Simulation summary

Q: What does PBE give for BaCaHfZrO6 [Pmmm]?
A: The calculated band gap is 3.36 eV.

Task: estimate the PBE result for ordered MgS<sub>0.5</sub>Se<sub>0.5</sub> [R3m].
Answer: calculated band gap 2.63 eV